Computed values

Crystal  Space group  System  Method  Remark  Result
an O vacancy near the interface of orthorhombic Hf0.5Zr0.5O2(100) on amorphous Al2O3  -  5.1 Å into the amorphous Al2O3 from interface 1, at a site bonded to 3 Al  TASK  one site in one model; shallow levels aren't counted; a nearby site is lower; a lower state of another sort isn't counted; a lower structure may be missing  stable charge state with the Fermi level at the VBM of orthorhombic Hf0.5Zr0.5O2 2 e; favoured charge state with the Fermi level at the conduction band edge of orthorhombic Hf0.5Zr0.5O2 0.00 e
SiClN(CH3)2 adsorbed on CoSi2(110) exposing both Co and Si atoms  -  -  optB88-vdW//rev-vdW-DF2  the same calculation in rev-vdW-DF2 missed its lab check  formation energy w.r.t. CH4(g), NH3(g), SiH4(g), HCl(g) and H2(g) -0.43 eV
reaction CHNH2* → NH2* + CH* on Al/Cu-terminated η2-CuAl(001) (axes b < c < a)  -  -  r2SCAN+rVV10//rev-vdW-DF2  not checked against measurements  ΔE of reaction with adsorbates at infinite separation -0.93 eV
hexagonal La2O3  -  Ge–F defect pair (Ge_La–F_O), charge +1, spin 1/2, on the O site with 6 La at a mean 2.73 Å, about Cs symmetry, nucleus: Ge with 4 O at 1.88 to 1.93 Å, part of the defect and with the most spin  r2SCAN on HSE06 geometries  this charge is never the stable one; the isotropic part lacks core polarization  isotropic ⁷³Ge hyperfine constant -672 MHz; ⁷³Ge axial hyperfine parameter b (defined by A∥ = a + 2b) -12.1 MHz
amorphous mixed oxide of indium, gallium and zinc in the atomic proportions 5:1:3  -  In atom (with a share of the trapped electrons; neighbours O at 2.18, 2.19, 2.28, 2.31 and 2.52 Å; nearest metal In at 2.91 Å; 1.89 Å from the defect) at an O vacancy with one H 2.5 Å away (charge -1; as H on metal; the missing O was bonded to 2 In, 1 Ga and 1 Zn; the metals nearest to the vacant site are In at 1.8 Å, In at 1.9 Å, In at 2.7 Å, In at 3.3 Å and Ga at 3.6 Å)  LAK ΔSCF on r2SCAN geometries  not checked against measurements; a learned potential made the glass; it may ionize in a larger cell; metals trap two of the electrons, and in HSE06 such forms are almost never as stable as charge +1; without the cell's charged background, about 0.2 eV higher per unit of positive charge  In 3d core-level binding energy shift relative to the In average in the defect-free film -0.39 eV
Ge4Se3S  P-1, No. 2  Ta-on-Ge substitution (Ta_Ge), ordered alloy, Wyckoff 2i, site coordination 1 S + 2 Se, d_avg = 2.53 Å  r2SCAN+rVV10  the spin is unsure  m_loc(Ta), q = +2, PAW-sphere projection 0.61 μ_B; m_loc(Ta), q = +1, PAW-sphere projection 1.14 μ_B; m_loc(Ta), q = 0, PAW-sphere projection 1.42 μ_B; m_loc(Ta), q = -1, PAW-sphere projection 1.06 μ_B; m_loc(Ta), q = -2, PAW-sphere projection 0.56 μ_B
the gas-phase oxidative addition CuCp + H2O → CuHCp(OH)  -  -  r2SCAN-D4//ωB97X-D3(BJ)  the same calculation in ωB97M-V missed its lab check on transition metals' reaction enthalpies  enthalpy change of the reaction at 298 K -15.7 kJ/mol
pristine palladium (111) substrate  -  O atom (in C5MoO5; bonded to C and Mo) of reacted Mo(CO)6 (split into C5MoO5 (on Pd) and CO (on Pd)), adsorbate coverage of 0.95 per nm²  r2SCAN on r2SCAN+rVV10 geometries  other products may be lower  ground-state Bader charge of O -1.16 e; Bader atomic charge q(O) in the core-hole final state, hole charge counted -0.75 e; gain in QTAIM electron population of the adsorbate due to the core hole (exaggerates the charge transfer) 0.95
beta-Ga2O3  C2/m  Fe on Ga's site next to Li on Ga's site, charge -2, spin 5/2, on the Ga site with 6 O at a mean 2.00 Å and the Ga site with 6 O at a mean 2.00 Å, about C1 symmetry, nucleus: O with 2 Ga at 1.82 to 1.84 Å and 1 Fe at 1.99 Å, 1.99 Å from the atom with the most spin  r2SCAN on HSE06 geometries  -  ¹⁷O C_Q 5.74 MHz; Voronoi spin population of the atom 0.105 electrons
pristine (110) facet of Ta  -  ordered monolayer of the amine C4H11N (R-NH2 → RNH2*, R = butyl), 1-molecule cell, 4.35 molecules/nm²  rev-vdW-DF2  this kind of calculation missed its lab check; such tilts were far too large  tail-group tilt (from surface normal) 37 degrees
the reactant complex of the gas-phase ligand exchange MoO2Br2 + In(CH3)3 → MoO2(CH3)Br + In(CH3)2Br  -  singlet  PW6B95-D3(BJ)//ωB97X-D3(BJ)  not checked against measurements  H − H(separated reactants) at 298 K -27.5 kJ/mol
rutile SnO2  -  vacancy–Zn defect pair (V_O–Zn_Sn), net charge +1, electron spin 1/2, roughly Cs local symmetry  PBEsol on HSE06 geometries  -  total net spin on oxygen atoms 1.03 electrons; total net spin on tin atoms -0.03 electrons; total net spin on zinc atoms -0.01 electrons
pristine Ru(0001) slab  -  band of the C-C stretch of CH bonded to two C and Ru (mixed with the bend of CH bonded to two C and Ru; the 3rd highest in wavenumber of 4 such; one mode per cell) at the reacting site after the step aniline → NHPh* + H* (aniline dissociates at a bond to H), cell covering 1.0 square nanometres  PBEsol  not checked against measurements; the product may have lower forms  out-of-plane IR intensity per cell 0.0 km/mol
amorphous mixed oxide of indium, gallium and zinc in the atomic proportions 2:1:2  -  O atom (bonded to 2 In, 1 Ga and 1 Zn; to 2 In and 1 Ga without the defect; 2.48 Å from the defect) at an O vacancy holding two H (charge 0; as two H on metals; the missing O was bonded to 1 In, 1 Ga and 1 Zn; nearest metals Ga at 1.7 Å, Zn at 2.1 Å, In at 2.2 Å, Zn at 3.4 Å and Ga at 3.5 Å)  HSE06 on r2SCAN geometries  such values missed their lab check; a learned potential made the glass  ¹⁷O quadrupole coupling C_Q (eQV_zz/h) 3.09 MHz
anatase TiO2  -  Co-on-Ti substitution (Co_Ti), charge 0, spin 1/2, about C2v symmetry, nucleus: O with 1 Co at 1.92 Å and 2 Ti at 1.92 Å, 1.92 Å from the atom with the most spin  HSE06  a lower, rearranged state exists; the sign means little, as η is near 1  ¹⁷O C_Q -4.27 MHz; quadrupolar asymmetry parameter η_Q 0.98
the reaction MoOBr* → MoBr* + O* on Si-terminated Mo3Si(110) precovered with 8.9 O per nm²  -  1.35 nm² cell  RPBE//rev-vdW-DF2  the surface itself rearranges; the layer has a lower arrangement that the search missed; the layer rearranges into a higher form than its reference, and a lower one may exist  activation barrier relative to the adsorbed reactant 0.70 eV
SiBrN(CH3)2 adsorbed on Si/Ti-terminated C54-TiSi2(131) (axes a < b < c)  -  -  r2SCAN+rVV10//rev-vdW-DF2  the same calculation in rev-vdW-DF2 missed its lab check; a pose with a barely broken bond is lower; some starts fell apart, so it may be short-lived  formation energy w.r.t. CH4(g), NH3(g), SiH4(g), HBr(g) and H2(g) -0.84 eV
ZrSiO4  I41/amd, No. 141  P-on-Si substitution (P_Si), charge -2, spin 1/2, about C1 symmetry, nucleus: O with 1 P at 1.83 Å and 2 Zr at 2.04 to 2.09 Å, 1.83 Å from the atom with the most spin  HSE06  this charge is never the stable one  ¹⁷O HFC principal value A_ii (lowest in magnitude) -106 MHz; intermediate-magnitude principal value of the ¹⁷O hyperfine tensor -106 MHz; ¹⁷O A-tensor eigenvalue of largest magnitude -158 MHz; A_iso^core(¹⁷O) 12.5 MHz
amorphous AlF3  -  ligand transfer F* + B(CH3)3 → CH3* + BF(CH3)2, which hands CH3 to a top Al atom (originally bonded to 5 F), simulation cell with a 1.39 nm² cross-section parallel to the surface  r2SCAN+rVV10  one site of one small amorphous model  product-state length of the new C-Al bond 1.92 Å
clean (-111) surface of monoclinic ZrO2  -  ordered monolayer of the phosphonic acid C12H24F3O3P (R-PO(OH)2 → RPO3H* + H*, R = 12,12,12-trifluorododecyl, H* on a surface anion), 1-molecule cell, 2.25 molecules/nm²  BEEF-vdW on rev-vdW-DF2 geometries  this kind of calculation missed its lab check; such changes were mostly too negative; protons moved, so the layer isn't quite the equation's product  ΔWF upon coating (vacuum-level offset, band bending not included) 0.10 eV
amorphous In2O3  -  In atom (bonded to 6 O; 3.69 Å from the defect) at interstitial H (charge -1; as a hydroxyl; nearest metals In at 2.7 Å, In at 2.8 Å, In at 2.9 Å, In at 3.2 Å and In at 3.7 Å)  LAK on r2SCAN geometries  such values missed their lab check, which had only other elements; a learned potential made the glass; metals trap two of the electrons, and in HSE06 such forms are almost never as stable as charge +1  quadrupole coupling constant C_Q of ¹¹⁵In -137 MHz
N2H4 on the bare nickel (111) surface  -  non-dissociative adsorption, θ = 1.20 nm⁻²  r2SCAN+rVV10  -  shortest bond from adsorbate N to surface Ni 2.03 Å; maximum change in N–N bond length upon adsorption 0.029 Å; largest-magnitude change in N-H bond length on adsorption (signed) 0.009 Å
cubic Y2O3  Ia-3  F on O's site next to interstitial H, charge 0, C1 symmetry, local vibrational mode: the highest of 3  r2SCAN  -  vibrational frequency in the harmonic approximation 1232 cm⁻¹; ω_harm (80-site cell, 1 k-point) 1238 cm⁻¹; harmonic frequency with the defect's H replaced by D 880 cm⁻¹
single F-for-O substitution in a low-density model of amorphous InGaZnO4 at 5.24 g/cm³  -  oxygen site, original nearest neighbors: Ga 1.91 Å, Zn 1.95 Å, In 2.17 Å  r2SCAN  a learned potential made the glass; not checked against measurements; one site in one model  Fermi level, counted upwards from the conduction band minimum, at which the ion takes two electrons and parts into a neutral O vacancy and a distant ion (charge +1) 0.48 eV